Calculated properties

[PBEsol] VTiO4 (I-4m2), (100) slab, slab thickness = 7.5 Å (remark: doubtful: it includes the strain energy of another functional's geometry): γ_surf = 0.55 J/m^2
[LDA] antifluorite lithium oxide, (111) slab, slab thickness = 13.2 Å (remark: doubtful: it includes the strain energy of another functional's geometry): γ_surf = 0.83 J/m^2
[AM05] cadmium metaarsenate (P-31m), (11-20) slab, slab thickness = 4.9 Å (remark: doubtful: it includes the strain energy of another functional's geometry): γ_surf = 0.79 J/m^2
[SevenNet-l3i5 (machine-learned potential)] Cd2SSe (R-3m), (11-20) surface, 4.0 Å film: γ_surf = 0.27 J/m^2
[rVV10] rutile hafnium oxide, (001) slab, slab thickness = 9.6 Å (remark: doubtful: it includes the strain energy of another functional's geometry): γ_surf = 2.10 J/m^2
[PET-MAD-S 1.6 (machine-learned potential)] NbTa2C3 (P-3m1), (10-10) slab, slab thickness = 8.2 Å: γ_surf = 3.61 J/m^2
[PET-OMat-S (machine-learned potential)] Si2CGe (R3m), (11-20) slab, slab thickness = 5.3 Å: γ_surf = 1.20 J/m^2
[PW91] PtSeTe (P3m1), (11-20) slab, slab thickness = 3.9 Å (remark: doubtful: it includes the strain energy of another functional's geometry): γ_surf = 0.69 J/m^2
[PBEsol] ordered GaP0.6As0.4 (R3m), (11-20) slab, slab thickness = 7.8 Å: γ_surf = 0.77 J/m^2
[SevenNet-l3i5 (machine-learned potential)] GaCuSSe (Cc), (010) slab, slab thickness = 7.7 Å: γ_surf = 0.38 J/m^2
[PBEsol] ordered In0.5Ga0.5Sb (Cm), (010) slab, slab thickness = 8.6 Å: γ_surf = 0.46 J/m^2
[PET-OMat-S (machine-learned potential)] MoVAs2 (P-3m1), (10-10) slab, slab thickness = 11.4 Å: γ_surf = 1.09 J/m^2